{"formula": "clean W(110) surface", "case": "surface W atom (bonded to H and 10 W, and to N and C of the adsorbate; 0.1 Å above the adsorbate-free surface's top heavy atom) beside reacted Mo(NMe2)4 (split into C8H22MoN4 (on W) and 2 × H (on W)), adsorbed at a surface density of 0.88 × 10¹⁴ per cm²", "xc": "r2SCAN+rVV10", "remark": "other products may be lower", "W–H bond length [angstrom]": 2.06, "smallest bonded W–W distance [angstrom]": 2.76, "longest W–W bond length [angstrom]": 3.23, "bond length between surface W and adsorbate N [angstrom]": 2.12, "bond length between surface W and adsorbate C [angstrom]": 2.34}